With r2SCAN+rVV10, we obtain for rhombohedral gallium oxide (0001)/1L molybdenum diselenide (remark: this method missed its lab check) a cross-plane DC dielectric constant of the film of 17.8.

With r2SCAN+rVV10, we obtain for polar orthorhombic zirconia(100)/nickel(100) (remark: this method missed its lab check) a cross-plane DC dielectric constant of the film of 20.9.

With r2SCAN+rVV10, we obtain for R-3m YOF(01-12) on P63/mmc Ti(0001) (remark: this method missed its lab check) a cross-plane DC dielectric constant of the film of 12.1.

Calculations on Pnma SrZrO3(010) on Fm-3m Cu(100) with r2SCAN+rVV10 (remark: it rests on a soft mode; this method missed its lab check) yield a cross-plane DC dielectric constant of the film of 34.5.

With r2SCAN+rVV10, we obtain for niobium pentoxide (100)/tetragonal molybdenum dioxide (101) (remark: it rests on a soft mode; this method missed its lab check) a cross-plane DC dielectric constant of the film of 39.5.

With r2SCAN+rVV10, we obtain for epitaxial calcium fluoride/silicon(111) (remark: not checked against measurements) a cross-plane DC dielectric constant of the film of 6.86.

Calculations on strontium hafnate (010)/ruthenium aluminide (100) with r2SCAN+rVV10 (remark: this method missed its lab check) yield a cross-plane DC dielectric constant of the film of 28.5.

Calculations on Fd-3m La2Zr2O7(110) on Fm-3m Pt(110) with r2SCAN+rVV10 (remark: this method missed its lab check) yield a cross-plane DC dielectric constant of the film of 28.0.

Calculations on Fm-3m MgO(100) on P-6m2 WC(10-10) with r2SCAN+rVV10 (remark: this method missed its lab check) yield a cross-plane DC dielectric constant of the film of 9.80.

With r2SCAN+rVV10, we obtain for strontium fluoride (111)/molybdenum(110) (remark: this method missed its lab check) a cross-plane DC dielectric constant of the film of 6.39.

Calculations on P42/nmc HfO2(001) on P-6m2 WN(10-12), which rearranged with r2SCAN+rVV10 (remark: this method missed its lab check) yield a cross-plane DC dielectric constant of the film of 16.3.

With r2SCAN+rVV10, we obtain for silica(101) (P4_12_12)/1L zirconium disulfide (remark: this method missed its lab check) a cross-plane DC dielectric constant of the film of 4.08.

Calculations on yttrium fluoride (010)/titanium carbide (100) with r2SCAN+rVV10 (remark: this method missed its lab check) yield a cross-plane DC dielectric constant of the film of 8.95.

With r2SCAN+rVV10, we obtain for F-43m BN(110) on Fm-3m Ni(110) (remark: this method missed its lab check) a cross-plane DC dielectric constant of the film of 7.13.

With r2SCAN+rVV10, we obtain for Fd-3m MgAl2O4(100) on Fm-3m TiN(100) (remark: this method missed its lab check) a cross-plane DC dielectric constant of the film of 7.97.

With r2SCAN+rVV10, we obtain for aluminum nitride (10-10)/iron(110) (remark: this method missed its lab check) a cross-plane DC dielectric constant of the film of 7.88.